DFT results

formula, system, functional, remark, result
"In–Sb hydrolysis (cluster: In(OH)2(H2O)-SbH2, model for: InSb, reagent and solvent: water)", hydrolytic cleavage in neat water with 3 additional explicit waters, LC-ωPBE-D3(BJ)/SMD//B3LYP-D4, "this method missed its lab check; the metal has fewer neighbors than in many solids, so may react far more easily than its film; the metal may hold too few waters; ωB97M-V's barriers on metals are below measured ones", "Gibbs energy barrier at 25 °C (largest rise from the reactants or any minimum reached first) 109.6 kJ/mol; log10 of the Eyring rate per bond in s⁻¹ (25 °C, in pure water) -6.4"
wet-etch step in which aqueous OH⁻ breaks the Si-O bond of the SiGe oxide model Si(OH)3-OGe(OH)3, "extra explicit waters: 3, etchant: 1 M, mechanism: associative", ωB97M-V/SMD//B3LYP-D4, this method missed its lab check, "Gibbs energy barrier at 25 °C (largest rise from the reactants or any minimum reached first) 48.3 kJ/mol; log10 of the Eyring rate per bond in s⁻¹ (25 °C, 1 mol/L of etchant) 4.3; log10 of the second-order Eyring rate constant per bond in L mol⁻¹ s⁻¹ (25 °C, dilute limit) 8.8"
"Si(SiH3)2F-SiH3 + CH3CO3H reaction (aqueous Si-Si oxidation, cluster model of Si)", "extra explicit H2O: 3, etchant: 1 mol/L, reaction type: multistep oxidation", PBE0-D3(BJ)/SMD//B3LYP-D4, this method missed its lab check, "Gibbs energy barrier at 25 °C (largest rise from the reactants or any minimum reached first) 68.9 kJ/mol; log10 of the Eyring rate per bond in s⁻¹ (25 °C, 1 mol/L of etchant) 0.7"
aqueous cleavage of the Hf-O bond of Hf(OH)3-OY(OH)2(H2O) (a cluster model of doped or mixed HfO2) by HF2⁻, "with 3 extra explicit water molecules and 1 M etchant, route where the new group first attaches to the metal", ωB97M-V/SMD//B3LYP-D4, "this method missed its lab check; rough, as its top isn't a saddle; the metal has fewer neighbors than in many solids, so may react far more easily than its film; the metal may hold too few waters; ωB97M-V's barriers on metals are below measured ones; forms with a further bridge, which can be much lower, were left out", "Gibbs energy barrier at 25 °C (largest rise from the reactants or any minimum reached first) 53.8 kJ/mol; log10 of the Eyring rate per bond in s⁻¹ (25 °C, 1 mol/L of etchant) 3.4"
the aqueous cleavage of the Si-H bond of Si(GeH3)(OH)2-H (a cluster model of SiGe) by F⁻, "3 further explicit waters, etchant at 1 mol/L, an alternative to the lowest path found, associative path", PBE0-D3(BJ)/SMD//B3LYP-D4, this method missed its lab check, Gibbs energy barrier at 25 °C (largest rise from the reactants or any minimum reached first) 68.7 kJ/mol
aqueous cleavage of the Hf-O bond of Hf(OH)3-OTi(OH)3 (a cluster model of doped or mixed HfO2) by HF, "with 3 extra explicit water molecules and 1 M etchant, route where the new group first attaches to the metal", ωB97M-V/SMD//B3LYP-D4, "this method missed its lab check; the metal has fewer neighbors than in many solids, so may react far more easily than its film; the metal may hold too few waters; ωB97M-V's barriers on metals are below measured ones; forms with a further bridge, which can be much lower, were left out", "Gibbs energy barrier at 25 °C (largest rise from the reactants or any minimum reached first) 70.0 kJ/mol; log10 of the Eyring rate per bond in s⁻¹ (25 °C, 1 mol/L of etchant) 0.5"
"B–N bond scission in aqueous B(OH)2-NHSiH3, a molecular model of SiBN, by H2O with the aid of H3PO4", "plus 3 explicit H2O, etchant conc. 1 M, proceeding associatively on a path other than the lowest found", LC-ωPBE-D3(BJ)/SMD//B3LYP-D4, this method missed its lab check, Gibbs energy barrier at 25 °C (largest rise from the reactants or any minimum reached first) 61.7 kJ/mol
"Y silicate Y-O scission by OH⁻ (Y(OH)2(H2O)-OSi(OH)3 cluster, aqueous phase)", "3 extra explicit H2O, [etchant] = 1 M, hydrolysis pathway", ωB97M-V/C-PCM//B3LYP-D4, "this method missed its lab check; the metal has fewer neighbors than in many solids, so may react far more easily than its film; the metal may hold too few waters; ωB97M-V's barriers on metals are below measured ones; forms with a further bridge, which can be much lower, were left out", "Gibbs energy barrier at 25 °C (largest rise from the reactants or any minimum reached first) 53.0 kJ/mol; log10 of the Eyring rate per bond in s⁻¹ (25 °C, 1 mol/L of etchant) 3.5"
the aqueous cleavage of the Si-O bond of Si(OH)2-O in the ring Si(OH)2O(SiH2O)4 (a cluster model of SiO2) by water (helped by H3PO4), "3 further explicit waters, etchant at 1 mol/L, a second alternative to the lowest path found, associative path", ωB97M-V/C-PCM//B3LYP-D4, this method missed its lab check, Gibbs energy barrier at 25 °C (largest rise from the reactants or any minimum reached first) 100.3 kJ/mol
the aqueous oxidation of the Si-Si bond of SiH(SiH3)2-SiH3 (a cluster model of silicon) by H2O2 with HF, "3 further explicit waters, etchant at 1 mol/L, its parts already together, an alternative to the lowest path found, one-step oxidation", ωB97M-V/C-PCM//B3LYP-D4, this method missed its lab check, Gibbs energy barrier at 25 °C (largest rise from the reactants or any minimum reached first) 139.4 kJ/mol
splitting of the Ge–Ge bond of the SiGe model cluster Ge(GeH3)(SiH3)(OH)-GeH3 in water with HF2⁻ as the etching species, "1 M etchant, +3 explicit H2O, direct reaction, no adduct formed", r2SCAN-D4/SMD//B3LYP-D4, this method missed its lab check; ωB97M-V's barriers for Ge and SiGe are far above those from measured etch rates, "Gibbs energy barrier at 25 °C (largest rise from the reactants or any minimum reached first) 130.1 kJ/mol; log10 of the Eyring rate per bond in s⁻¹ (25 °C, 1 mol/L of etchant) -10.0"
"Si nitride Si-N bond cleavage by H2PO4⁻ (Si(NHSiH3)2(OH)-NHSiH3 cluster, aqueous phase)", "extra explicit waters: 3, etchant: 1 M, mechanism: associative", LC-ωPBE-D3(BJ)/SMD//B3LYP-D4, this method missed its lab check; ωB97M-V's Si-N barriers are far below those from measured etch rates, "Gibbs energy barrier at 25 °C (largest rise from the reactants or any minimum reached first) 50.3 kJ/mol; log10 of the Eyring rate per bond in s⁻¹ (25 °C, 1 mol/L of etchant) 4.0"
the aqueous oxidation of the Ge-H bond of GeF3-H by HO2⁻, "3 further explicit waters, etchant at 1 mol/L, an alternative to the lowest path found, multistep oxidation", LC-ωPBE-D3(BJ)/SMD//B3LYP-D4, "this method missed its lab check; rough, as a constrained structure stands in for a saddle; ωB97M-V's barriers for Ge and SiGe are far above those from measured etch rates", Gibbs energy barrier at 25 °C (largest rise from the reactants or any minimum reached first) 141.7 kJ/mol
combined attack by HF(aq) and H3O⁺(aq) on the SiON model cluster Si(NH2)2(OH)-OSiH3 with rupture of the Si–O bond, "associative mechanism, 3 additional explicit waters, preformed etchant complex at 1 mol/L", PBE0-D3(BJ)/SMD//B3LYP-D4, "this method missed its lab check; probably overstates the barrier, as another protonated group would leave first", "Gibbs energy barrier at 25 °C (largest rise from the reactants or any minimum reached first) 39.3 kJ/mol; log10 of the Eyring rate per bond in s⁻¹ (25 °C, 1 mol/L of preassociated etchant) 5.9"
Ge-O bond breaking by HF(aq) in a cluster model of germanium (GeH(GeH3)2-OH), "extra explicit waters: 3, etchant: 1 M, mechanism: associative", r2SCAN-D4/SMD//B3LYP-D4, this method missed its lab check, "Gibbs energy barrier at 25 °C (largest rise from the reactants or any minimum reached first) 54.7 kJ/mol; log10 of the Eyring rate per bond in s⁻¹ (25 °C, 1 mol/L of etchant) 3.2"
aqueous cleavage of the Si-O bond of Si(CH3)2-O in the ring Si(CH3)2O(SiH2O)2 (a cluster model of a low-k organosilicate) by F⁻, "extra explicit waters: 3, etchant: 1 M, mechanism: associative", ωB97M-V/SMD//B3LYP-D4, this method missed its lab check, "Gibbs energy barrier at 25 °C (largest rise from the reactants or any minimum reached first) 64.2 kJ/mol; log10 of the Eyring rate per bond in s⁻¹ (25 °C, 1 mol/L of etchant) 1.5; log10 of the second-order Eyring rate constant per bond in L mol⁻¹ s⁻¹ (25 °C, dilute limit) 1.5"
the aqueous cleavage of the Ge-H bond of GeH(GeH3)2-H (a cluster model of germanium) by HF2⁻, "3 further explicit waters, etchant at 1 mol/L, direct path with no adduct", ωB97M-V/SMD//B3LYP-D4, this method missed its lab check; ωB97M-V's barriers for Ge and SiGe are far above those from measured etch rates, "Gibbs energy barrier at 25 °C (largest rise from the reactants or any minimum reached first) 133.4 kJ/mol; log10 of the Eyring rate per bond in s⁻¹ (25 °C, 1 mol/L of etchant) -10.6; log10 of the second-order Eyring rate constant per bond in L mol⁻¹ s⁻¹ (25 °C, dilute limit) -10.6"
aqueous Si–N cleavage of the Si(NHSiH3)2F-NHSiH3 cluster model of SiN_x with water as the reactant and HF as the promoter, "plus 3 explicit H2O, etchant conc. 1 M, proceeding associatively on a path other than the lowest found", LC-ωPBE-D3(BJ)/SMD//B3LYP-D4, this method missed its lab check; ωB97M-V's Si-N barriers are far below those from measured etch rates, Gibbs energy barrier at 25 °C (largest rise from the reactants or any minimum reached first) 61.6 kJ/mol
"Si–O hydrolysis (cluster: Si(OH)2F-OSi(OH)3, model for: SiO2, reagent and solvent: water)", "3 additional explicit water molecules, pure water, associative pathway, not the lowest one found", ωB97M-V/SMD//B3LYP-D4, this method missed its lab check, Gibbs energy barrier at 25 °C (largest rise from the reactants or any minimum reached first) 56.4 kJ/mol
H3O⁺-assisted hydrolysis of Ga(OH)2(H2O)–AsH2 (a cluster mimicking GaAs) at the Ga–As bond in water, "6 extra explicit H2O, [etchant] = 1 M, hydrolysis pathway", PBE0-D3(BJ)/SMD//B3LYP-D4, "this method missed its lab check; the metal has fewer neighbors than in many solids, so may react far more easily than its film; the metal may hold too few waters; ωB97M-V's barriers on metals are below measured ones", "Gibbs energy barrier at 25 °C (largest rise from the reactants or any minimum reached first) 70.4 kJ/mol; log10 of the Eyring rate per bond in s⁻¹ (25 °C, 1 mol/L of etchant) 0.5"
"Si nitride Si-N bond cleavage by HF2⁻ (Si(NH2)3-NHSi(OH)3 cluster, aqueous phase)", "extra explicit waters: 3, etchant: 1 M, mechanism: associative", ωB97M-V/C-PCM//B3LYP-D4, "this method missed its lab check; probably overstates the barrier, as another protonated group would leave first; ωB97M-V's Si-N barriers are far below those from measured etch rates", "Gibbs energy barrier at 25 °C (largest rise from the reactants or any minimum reached first) 50.8 kJ/mol; log10 of the Eyring rate per bond in s⁻¹ (25 °C, 1 mol/L of etchant) 3.9"
the aqueous cleavage of the Si-O bond of Si(OH)3-OH by HF, "2 further explicit waters, etchant at 1 mol/L, an alternative to the lowest path found, associative path", ωB97M-V/C-PCM//B3LYP-D4, this method missed its lab check, Gibbs energy barrier at 25 °C (largest rise from the reactants or any minimum reached first) 76.4 kJ/mol
reaction of the OH⁻ ion with Si(GeH3)F2-H (a cluster model of SiGe) in water that breaks the Si-H bond, "plus 3 explicit H2O, etchant conc. 1 M, proceeding associatively on a path other than the lowest found", r2SCAN-D4/SMD//B3LYP-D4, "this method missed its lab check; rough, as a constrained structure stands in for a saddle", Gibbs energy barrier at 25 °C (largest rise from the reactants or any minimum reached first) 60.4 kJ/mol
OH⁻ attack on a Si(NH2)3-N(CH3)2 cluster representing SiCN with Si–N bond rupture in aqueous medium, "extra explicit waters: 3, etchant: 1 M, mechanism: associative", ωB97M-V/SMD//B3LYP-D4, this method missed its lab check; ωB97M-V's Si-N barriers are far below those from measured etch rates, "Gibbs energy barrier at 25 °C (largest rise from the reactants or any minimum reached first) 67.1 kJ/mol; log10 of the Eyring rate per bond in s⁻¹ (25 °C, 1 mol/L of etchant) 1.0; log10 of the second-order Eyring rate constant per bond in L mol⁻¹ s⁻¹ (25 °C, dilute limit) 1.0"
"the aqueous cleavage of the Si-H bond of Si-H at a corner of a ten-atom cage cut from silicon and capped with H, as on a (111) face (a cluster model of silicon) by F⁻", "3 further explicit waters, etchant at 1 mol/L, associative path", PBE0-D3(BJ)/SMD//B3LYP-D4, this method missed its lab check, "Gibbs energy barrier at 25 °C (largest rise from the reactants or any minimum reached first) 139.3 kJ/mol; log10 of the Eyring rate per bond in s⁻¹ (25 °C, 1 mol/L of etchant) -11.6"
the aqueous cleavage of the Si-N bond of Si(NH2)2(OH)-N(SiH3)2 (a cluster model of silicon nitride) by H3PO4, "3 further explicit waters, etchant at 1 mol/L, associative path", PBE0-D3(BJ)/SMD//B3LYP-D4, "this method missed its lab check; probably overstates the barrier, as another protonated group would leave first; ωB97M-V's Si-N barriers are far below those from measured etch rates", "Gibbs energy barrier at 25 °C (largest rise from the reactants or any minimum reached first, even off the path) 48.4 kJ/mol; log10 of the Eyring rate per bond in s⁻¹ (25 °C, 1 mol/L of etchant) 4.3"
NH3-induced splitting of Ge(SiH3)(OH)2-SiH3 (SiGe model cluster) at its Ge–Si bond under aqueous conditions, "1 M etchant, +3 explicit H2O, direct reaction, no adduct formed", ωB97M-V/C-PCM//B3LYP-D4, this method missed its lab check; ωB97M-V's barriers for Ge and SiGe are far above those from measured etch rates, "Gibbs energy barrier at 25 °C (largest rise from the reactants or any minimum reached first) 145.2 kJ/mol; log10 of the Eyring rate per bond in s⁻¹ (25 °C, 1 mol/L of etchant) -12.6"
the aqueous cleavage of the In-Sb bond of In(OH)2(H2O)-SbH2 (a cluster model of InSb) by H3PO4, "3 further explicit waters, etchant at 1 mol/L, a path on which the metal first binds the new group", ωB97M-V/SMD//B3LYP-D4, "this method missed its lab check; the metal has fewer neighbors than in many solids, so may react far more easily than its film; the metal may hold too few waters; ωB97M-V's barriers on metals are below measured ones", "Gibbs energy barrier at 25 °C (largest rise from the reactants or any minimum reached first) 121.2 kJ/mol; log10 of the Eyring rate per bond in s⁻¹ (25 °C, 1 mol/L of etchant) -8.4"
the aqueous cleavage of the Ge-Ge bond of Ge(OH)3-GeH3 (a cluster model of germanium) by HF, "3 further explicit waters, etchant at 1 mol/L, associative path", PBE0-D3(BJ)/SMD//B3LYP-D4, this method missed its lab check; ωB97M-V's barriers for Ge and SiGe are far above those from measured etch rates, "Gibbs energy barrier at 25 °C (largest rise from the reactants or any minimum reached first) 151.9 kJ/mol; log10 of the Eyring rate per bond in s⁻¹ (25 °C, 1 mol/L of etchant) -13.8"
"Si–O bond scission in aqueous Si(OH)3-OSiH3, a molecular model of SiO2, by H2O with the aid of NH3", "extra explicit waters: 3, etchant: 1 M, mechanism: associative", PBE0-D3(BJ)/SMD//B3LYP-D4, this method missed its lab check, "Gibbs energy barrier at 25 °C (largest rise from the reactants or any minimum reached first) 59.0 kJ/mol; log10 of the Eyring rate per bond in s⁻¹ (25 °C, 1 mol/L of etchant) 2.5"
water-induced Si–Br bond scission in the Si(SiH3)3–Br cluster model of post-halogen-etch Si in aqueous media, "model with 3 extra explicit waters, reacting associatively in pure water", LC-ωPBE-D3(BJ)/SMD//B3LYP-D4, "this method missed its lab check; rough, as its top isn't a saddle", "Gibbs energy barrier at 25 °C (largest rise from the reactants or any minimum reached first) 24.1 kJ/mol; log10 of the Eyring rate per bond in s⁻¹ (25 °C, in pure water) 8.6"
H2PO4⁻-assisted hydrolysis of the Si–O bond in Si(OH)2F-OSiH3 (SiO2 cluster model) in aqueous solution, "extra explicit waters: 3, etchant: 1 M, mechanism: associative", r2SCAN-D4/SMD//B3LYP-D4, this method missed its lab check, "Gibbs energy barrier at 25 °C (largest rise from the reactants or any minimum reached first) 53.8 kJ/mol; log10 of the Eyring rate per bond in s⁻¹ (25 °C, 1 mol/L of etchant) 3.4"